SnSi₂Ge₃(100) [I4̄m2], 4.1 Å layer with hydrogen surface passivation / HSE06@PBE / ionisation energy: 5.00 eV